Task: estimate the DFT-r2SCAN result for the recoil ejection of TiO from the surface of initially bare TiN(100), then modified (added O: 8.4 per nm²) (kick along the outward normal to the group TiO as a whole with ligands that it shared with its neighbours, which has 5 Ti-N and 1 O-Ti bonds to the surface and whose Ti lies 1.80 Å below the highest atom, 0.71 nm² cell at 0 K).
Answer: average net atomic charge (Bader) per Ti atom bonded to it before the recoil is applied 2.17 e